DFT results

PET-OMat-S (machine-learned potential) gives orthorhombic BaSrAu2Ga2Sn4 in Amm2 (remark: without LO-TO splitting) a top optical phonon of 188 cm-1.
DFT (r2SCAN) predicts that rhombohedral Cd4BeTe5 (cadmium beryllium telluride) in R3m (remark: without LO-TO splitting) has a top optical phonon of 461 cm-1.